Computed values

Calculations on Al<sub>4</sub>ZnCdO<sub>8</sub> (Cm, no. 8) with SevenNet-0 (machine-learned potential) yield an enthalpy of formation of -2.40 eV per atom.

Calculations on Hf<sub>2</sub>Al<sub>4</sub>C<sub>5</sub> (R-3m, no. 166) with GGA-PBEsol yield an enthalpy of formation of -0.43 eV per atom.

With PBE+D3(BJ), we obtain for Ag2Ga2Se3Te (P3m1) an enthalpy of formation of -0.05 eV per atom.

Calculations on InGa3AlN5 (P1) (P1 order with 80% unlike pairs) with DFT-LDA (remark: doubtful: it includes the strain energy of another functional's geometry) yield an enthalpy of formation of -0.98 eV per atom.

Calculations on Sn<sub>4</sub>CdBa<sub>3</sub>O<sub>12</sub> (Pmm2, no. 25) with MACE-MPA-0 (machine-learned potential) yield an enthalpy of formation of -2.08 eV per atom.

With r2SCAN meta-GGA, we obtain for Cu<sub>6</sub>TaTi (Pmm2, no. 25) an enthalpy of formation of 0.00 eV per atom.

Calculations on Hg<sub>7</sub>S<sub>4</sub>Se<sub>3</sub> (R3m, no. 160) with LAK (remark: doubtful: it includes the strain energy of another functional's geometry) yield an enthalpy of formation of -0.05 eV per atom.

Calculations on In₂GaAlN₄ (No. 156) (P3m1 order with 20% unlike pairs) with MACE-MPA-0+D3(BJ) (machine-learned potential) yield an enthalpy of formation of -0.48 eV per atom.

Calculations on MoNi (P-6m2, no. 187) with r²SCAN+rVV10 yield an enthalpy of formation of 0.21 eV per atom.

Calculations on MoTaV<sub>2</sub>S<sub>8</sub> (P-6m2, no. 187) with GGA-PBEsol (remark: doubtful: it includes the strain energy of another functional's geometry) yield an enthalpy of formation of -1.04 eV per atom.

Calculations on MnNiSrAs<sub>2</sub> (I-4m2, no. 119) with GGA-PBEsol yield an enthalpy of formation of -0.61 eV per atom.

With PBE+D3, we obtain for Be3ZnS3Se (R3m) an enthalpy of formation of -0.92 eV per atom.

With MACE-MPA-0 (machine-learned potential), we obtain for LuSi<sub>2</sub>TaO<sub>8</sub> (I-4, no. 82) an enthalpy of formation of -3.09 eV per atom.

With GGA-PBEsol, we obtain for Sr<sub>2</sub>GaTaO<sub>6</sub> (strontium gallium tantalate) (P4/mcc, no. 124) an enthalpy of formation of -2.84 eV per atom.

With GGA-PBEsol, we obtain for ZnCdMg<sub>4</sub>O<sub>6</sub> (P-3m1, no. 164) an enthalpy of formation of -2.27 eV per atom.

Calculations on Mo<sub>2</sub>W<sub>2</sub>Se<sub>3</sub>Te<sub>5</sub> (P3m1, no. 156) with rev-vdW-DF2 yield an enthalpy of formation of -0.30 eV per atom.